DFT results

Compound & Symmetry & System & Method & Remark & Result & experiment \\
\hline
SrNiCuZn & R3m & Mn substituting for Ni, 1 in 8 & PBEsol & - & substitution energy 1.2 eV & - \\
CaMg2P2O8 & P-3 & (10-11) surface, 11.5 Å thick layer & PBEsol & - & electron affinity 2.3 eV & - \\
Cu2GeTe3 & Cm & substitutional Pt on the Cu site, sublattice concentration 1/10 & SG4 & doubtful: it includes the strain energy of another functional's geometry & substitution energy 0.3 eV & - \\
Ge3Si & P21/m & (110) surface, 10.1-Å-thick slab passivated with hydrogen & sX-LDA & - & ionization potential 4.9 eV & - \\
beta-BaZrF6 & - & (110) surface, 9.5 Å thick layer & HSE06 & - & computed smallest direct gap 8.612 eV & - \\
Ta3B4 & Immm & V substituting for Ta (12-fold site), 1 in 15 & r²SCAN+D3(BJ) & - & substitution energy 0.3 eV & - \\
BN & P-6m2 & - & r²SCAN+rVV10 & - & shear modulus (Hill average) 102.8 GPa; Young's modulus (Hill average) 250.8 GPa; elastic constant C11 936.3 GPa; elastic constant C12 206.9 GPa; elastic constant C13 -1.02 GPa; elastic constant C33 42.49 GPa & BN (cubic (c-BN), F-43m): shear modulus 405 GPa; BN (hexagonal, P63/mmc): Young's modulus 84 GPa (ceramic, hot-pressed, parallel direction) \\
ScRh2PtB & P2/m & - & OFR2 & - & density of states within about 0.4 eV of the Fermi level 0.169 states/eV per atom & - \\